{"compound": "CaAu4Bi4", "space_group": "I4/m", "method": "PET-OMat-S (machine-learned potential)", "energy of formation [eV/atom]": -0.24}
{"compound": "MnNi12Ag3", "space_group": "P4/mmm", "method": "HSE06", "remark": "doubtful: it includes the strain energy of another functional's geometry", "energy of formation [eV/atom]": 0.12}
{"compound": "Sn3Pb5O8", "space_group": "Cm", "method": "PBEsol", "energy of formation [eV/atom]": -1.22}
{"compound": "Cs2Na2HfSe4", "space_group": "C222", "method": "AM05", "energy of formation [eV/atom]": -1.35}
{"compound": "PbSnZnSe3", "space_group": "Imm2", "method": "SevenNet-0 (machine-learned potential)", "energy of formation [eV/atom]": -0.46}
{"compound": "Ag2MnTeO6", "space_group": "R3", "method": "r²SCAN", "energy of formation [eV/atom]": -1.16}
{"compound": "SrCaAuN", "space_group": "Cmcm", "method": "SOGGA", "remark": "doubtful: it includes the strain energy of another functional's geometry", "energy of formation [eV/atom]": -0.71}
{"compound": "ScTiNi4Al2", "space_group": "P-6m2", "method": "r²SCAN", "energy of formation [eV/atom]": -0.57}
{"compound": "Ba2SrWS6", "space_group": "C2/m", "method": "LDA", "remark": "doubtful: it includes the strain energy of another functional's geometry", "energy of formation [eV/atom]": -1.50}
{"compound": "BaHSI", "space_group": "P63mc", "method": "PBEsol", "energy of formation [eV/atom]": -1.39}
{"compound": "Ga2Zn2O5", "space_group": "P-3m1", "method": "RPA@r2SCAN", "remark": "doubtful: it includes the strain energy of another functional's geometry", "energy of formation [eV/atom]": -1.82}
{"compound": "SrPd3B", "space_group": "Imma", "method": "HSE06", "energy of formation [eV/atom]": -0.58}
{"compound": "Cr4AlGa", "space_group": "P4/nmm", "method": "LDA", "remark": "doubtful: it includes the strain energy of another functional's geometry", "energy of formation [eV/atom]": -0.09}
{"compound": "In2B3P2Sb3", "space_group": "R3m", "method": "r²SCAN", "energy of formation [eV/atom]": 0.25}
{"compound": "Ti3HfC3", "space_group": "Cmcm", "method": "HSE06", "energy of formation [eV/atom]": -0.90}
{"compound": "Pt4Ni3Sn", "space_group": "I4/mmm", "system": "in the ferromagnetic phase", "method": "optPBE-vdW", "remark": "doubtful: it includes the strain energy of another functional's geometry", "energy of formation [eV/atom]": -0.16}
{"compound": "Cu2In3Bi2", "space_group": "C2/m", "method": "r2SCAN+SOC", "remark": "doubtful: it includes the strain energy of another functional's geometry", "energy of formation [eV/atom]": 0.10}
{"compound": "Y5N", "space_group": "R-3m", "method": "r2SCAN-L", "remark": "doubtful: it includes the strain energy of another functional's geometry", "energy of formation [eV/atom]": -0.58}
{"compound": "NbSe2", "space_group": "Pa-3", "method": "LDA", "energy of formation [eV/atom]": -0.49}
{"compound": "Ta5Ag3", "space_group": "Cmm2", "method": "HSE06", "energy of formation [eV/atom]": 0.18}
{"compound": "Cu6Sn", "space_group": "R-3m", "method": "MS0", "remark": "doubtful: it includes the strain energy of another functional's geometry", "energy of formation [eV/atom]": 0.03}
{"compound": "TiNb2Ru4Al", "space_group": "R-3m", "method": "r²SCAN", "energy of formation [eV/atom]": -0.65}
{"compound": "Zr2TiS6", "space_group": "P-31m", "system": "ordered P-31m structure with 33% unlike-atom pairs", "method": "vdW-DF3-opt1", "remark": "doubtful: it includes the strain energy of another functional's geometry", "energy of formation [eV/atom]": -1.63}
{"compound": "Sc4CoPd2Zn", "space_group": "R-3m", "method": "r²SCAN", "energy of formation [eV/atom]": -0.61}